Computed values

RPBE run on the Σ21 (111) twist grain boundary in fcc Al (remark: the same calculation in r2SCAN missed its lab check) finished: grain boundary energy = 0.229 J m-2
DFT (r2SCAN) run on asymmetric 33.6° grain boundary (-2 -13 5)/(-3 -3 2) (Σ33) in fcc Ag (remark: not checked against measurements; sensitive to the k-points) finished: grain boundary energy = 0.6 J m-2
DFT-PBEsol run on [11̄0] symmetric tilt Σ51(117) GB in face-centred cubic Cu (remark: the same calculation in r2SCAN missed its lab check) finished: grain boundary energy = 0.835 J m-2
RPBE run on the Σ3 (552)/(112)[1-10] asymmetric tilt grain boundary in bcc Nb (remark: the same calculation in r2SCAN missed its lab check) finished: grain boundary energy = 1.183 J m-2